DFT results

We ran r²SCAN on Ir on Ge's site in diamond-cubic Ge (space group Fd-3m) (at the measured lattice, charge -1) (remark: the ground state's spin is unsure) and found that its Ge Bader charge (mean of 3 atoms, 2.3 Å from defect centre) is 0.24 e, its net atomic charge from Bader analysis for one Ge atom 2.4 Å from the center of the defect is 0.03 e, its Ge Bader charge (mean of 9 atoms, 3.9 Å from defect centre) is 0.00 e and its Ge Bader charge (mean of 3 atoms, 4.2 Å from defect centre) is -0.01 e.